Computed values

| Formula | Space group | Theory | Formation energy [eV/atom] |
|---|---|---|---|
| CeRuAl | Pnma, #62 | DFT-r2SCAN | -0.61 |